First-principles data

MgNi2Al (space group Fm-3m), (110) surface, 6.2 Å film / DFT-r2SCAN / density of electronic states g(E) within roughly 0.2 eV on either side of the Fermi level 0.549 states/eV per atom
Al1 Ba1 F1 Si1(100) (space group P4/nmm), film thickness 8.4 Å / HISS / computed band gap 0.6 eV